{"formula": "trigonal WMo2Se2Te4", "sg": "P3m1", "xc": "DFT-LDA", "cell volume per atom [Å³ per atom]": 23.1}